DFT results

compound & case & theory & remark & result \\
\hline
Si(OSiH$_3$)(g) dissociating to Si(g) and SiH$_3$O(g) & - & B2GP-PLYP-D3(BJ)//ωB97X-D3(BJ) & not checked against measurements & bond dissociation energy at 0 K 5.26 eV \\
diamond cubic silicon & complex formed by an interstitial C atom and As at a substitutional site, charge +1, C1 symmetry & PBEsol at r2SCAN's lattice & - & mean distance from C to 2 Si neighbours (for the defect's C, 64-site cell, one k-point) 1.771 Å \\
MoSe$_2$ (2H polytype, P63/mmc) containing 5.0×10²⁰ Nb atoms per cm³ on 3.12% of its Mo lattice sites & bulk layered crystal, periodic array of neutral dopants, at the undoped r2SCAN+rVV10 lattice & r2SCAN+rVV10 & not checked against measurements; rough, as the carriers share unlike valleys & mean linear lattice strain if the cell were freed -0.029 %; lattice strain along c if the cell were freed -0.600 %; lattice strain perpendicular to c if the cell were freed 0.257 %; linear lattice strain per dopant density -0.57 Å³; calculated change in the band gap from the dopants' lattice strain alone -0.034 eV \\
otherwise H-terminated AlN(0001) & reaction GaH(g) + NH2* → NH(GaH2)* (insertion in a surface bond) at a surface Al atom, H on three top atoms in four, a neighbouring Al bears H, 1.00 nm² cell & transition-state theory on rev-vdW-DF2//r2SCAN+rVV10 & not checked against measurements; a lower path may exist; the surface rearranged as it relaxed & log10 of the rate of crossing the barrier in s⁻¹ (from the gas at 1 Torr, per free site, 1100 °C) 1.6; log10 of the rate of crossing the barrier in s⁻¹ (from the gas at 1 Torr, per free site, 1350 °C) 1.9; log10 of the rate of crossing the barrier in s⁻¹ (from the gas at 1 Torr, per free site, 1600 °C) 2.1; log10 of the rate constant of crossing the barrier in s⁻¹ (from the adsorbed state, 1100 °C) 3.9; log10 of the rate constant of crossing the barrier in s⁻¹ (from the adsorbed state, 1350 °C) 5.4; log10 of the rate constant of crossing the barrier in s⁻¹ (from the adsorbed state, 1600 °C) 6.5 \\
a bilayer of H-WSTe (S-W-Te from the bottom) on WSe2 in AbA AcA stacking & sites lettered from the bottom, anions in capitals, strained to a common lattice & HSE06-D3(BJ) on r2SCAN+rVV10 geometries & not checked against measurements; sensitive to the layer spacing, which this method didn't relax & energy relative to AbA BaB stacking 133.44 meV per unit cell \\
(0001) surface of β-Si$_3$N$_4$ bearing 6.0 NH$_2$ and 6.0 NH per square nanometer & band of the Si-N stretch of NH2 bonded to Si (mixed with the motion of the slab's own bonds; one mode per cell) at the reacting site before the step N-MoF5* + N2H4 → N-MoF4(NHNH2)* + HF (earlier: MoF6 binds at N-H and loses F as HF; one surface proton had also moved), 1.5 nm² cell & r2SCAN+rVV10 & - & mean length of the stretching bonds 1.711 Å; Cartesian force constant between the bond's two atoms (along the bond) 22.4 eV/Å² \\
the aqueous equilibrium [Mn(OH)(H2O)5]²⁺ ⇌ [Mn(OH)2(H2O)4]⁺ + H⁺ & - & PBE0-D3(BJ)/SMD//B3LYP-D4 with no outer waters and a literature proton hydration energy & the same calculation in ωB97M-V/SMD missed its lab check; the method's mean absolute error on like measurements is 4.1 log units & pKa at 25 °C 0.3 \\
elementary step CH$_2$CHC(O)CHCCHC* + * → CHCHC(O)CHCCHC* + H* on Ni(111) & - & rev-vdW-DF2 & - & C-H distance in the transition state (breaking bond) 1.76 Å; magnitude of the transition state's imaginary frequency (rigid slab) 851 cm-1; net Bader charge on the adsorbate in the transition state -1.44 e; zero-point correction to the forward barrier -0.16 eV \\